| Compound | Space group | System | Method | Residual As vacancy count | Residual Ga vacancy count | Number of surviving interstitials, off-site atoms and antisites | Number of replacement atoms (excluding antisites) | Final PKA distance d<sub>final</sub> from its starting site [angstrom] |
|---|---|---|---|---|---|---|---|---|
| cubic gallium arsenide | F-43m, no. 216 | primary knock-on arsenic atom, primary knock-on atom with 4 bonds to Ga, given 24.8 eV of kinetic energy along [-0.2 -1 -0.57], 29° from head-on with a bonded neighbor, aimed 1.2 Å wide of the Ga atom 2.1 Å ahead, one 144-atom simulation at 0 K | r2SCAN molecular dynamics | 0.00 | 1 | 1 | 0.00 | 0.3 |